Computed values

1. gaseous PH2Ph⁺, doublet, cation of: phenylphosphine: ωB97X-D3(BJ) zero-point energy 2.981 eV